DFT results

r2SCAN+D3(BJ)-ATM run on HfVF6 (space group Fm-3m), neutral F monovacancy, 32-atom supercell finished: total magnetization of the cell = 13 μB, highest spin moment of any atom = 2.510 μB
r2SCAN+SOC run on Ba4PdZn3 (space group Pmm2) finished: DOS near E_F (about ±0.4 eV) = 0.829 states/eV per atom
HSE06 run on Zr3C2S (space group P63/mmc) finished: DOS near E_F (about ±0.4 eV) = 0.176 states/eV per atom
PBEsol run on ZrMn2V (space group P4/mmm) finished: magnetic moment per atom = 0.13 μB per atom
r2SCAN+rVV10 run on Y3CuSiS7 (space group P63), Sb-for-S substitution (site 2 of 3), 1 out of 14 finished: calculated largest E_g near the Fermi energy = 1.174 eV, calculated gap between the highest occupied and lowest unoccupied levels = 0.215 eV
LDA run on La5In2As (space group I4/mcm), Sb-for-As substitution, 1 out of 4 finished: DOS near E_F (about ±0.4 eV) = 1.014 states/eV per atom
r2SCAN run on AgCu2 (space group C2/m) finished: length of lattice vector a = 4.012 Å, lattice parameter b = 4.012 Å, c-axis lattice parameter = 15.14 Å
HSE03 run on Y2NiF8 (space group C2/m), (110) surface, 16.5 Å film finished: VBM depth below vacuum = 7.64 eV
HSE06 run on Cd6SSe5 (space group P31m) finished: cell volume per atom = 28.4 Å³ per atom
HSE06 run on PbO2(100) surface (space group Pnma), slab thickness = 12.2 Å (remark: doubtful: this k-mesh is coarse for a metal) finished: VBM depth below vacuum = 7.82 eV
PET-OMAD-S (machine-learned potential) run on Ti3Ge (space group Pm-3n), Sb-for-Ge substitution, 1 out of 8 finished: substitution energy = 0.25 eV
r2SCAN run on MoIr2 (space group Pnma) finished: DOS near E_F (about ±0.4 eV) = 0.499 states/eV per atom
r2SCAN+SOC run on Ta3MoAs3P(010) surface (space group Cm), slab thickness = 8.4 Å (remark: doubtful: it includes the strain energy of another functional's geometry) finished: surface formation energy = 2.41 J m-2
rVV10 run on H3OBr (space group R3m), isolated sheet, 1 ML (remark: doubtful) finished: electron affinity χ = 2.73 eV
r2SCAN run on ScIrGa2 (space group Cmcm), (110) surface, 7.7 Å film finished: calculated E_gap = 0.00 eV
r2SCAN run on NiAl2O4 (space group Fd-3m), Mg substituting for Al, 1 in 8 finished: DOS near E_F (about ±0.4 eV) = 0.161 states/eV per atom, spin polarisation near the Fermi level = -99.29 %, total magnetization of the cell = 9 μB, highest spin moment of any atom = 1.782 μB